First-principles data

When trigonal BiRu2O6 [P-31m, trigonal] (+2% biaxial strain in the (0001) plane) is calculated with GGA-PBEsol, the V/N is 12.5 Å³/atom.
When trigonal Cu2ThSb2 [P-3m1, trigonal] is calculated with r2SCAN meta-GGA, the V/N is 23.6 Å³/atom.
We ran r2SCAN meta-GGA on hexagonal AlW2C [P63/mmc, hexagonal] and found that its V/N is 13.2 Å³/atom.
We ran SevenNet-l3i5 (machine-learned potential) on ZrTi2V6 [C2/m] and found that its V/N is 15.2 Å³/atom.
When La4RhAg3 [Pmm2] (-2.25% biaxial strain in the (100) plane) is calculated with GGA-PBEsol, the V/N is 25.9 Å³/atom.
We ran r2SCAN meta-GGA on tetragonal RhUP2 [P4/nmm, tetragonal] and found that its V/N is 16.5 Å³/atom.
We ran GGA-PBEsol on monoclinic Ni2PtRh2Fe3 [Cm, monoclinic] and found that its V/N is 12.3 Å³/atom.
We ran SevenNet-l3i5 (machine-learned potential) on monoclinic ordered Sn2Ge0.5Si0.5C [Pm, monoclinic] (+4.5% uniaxial strain along [100]) and found that its V/N is 24.5 Å³/atom.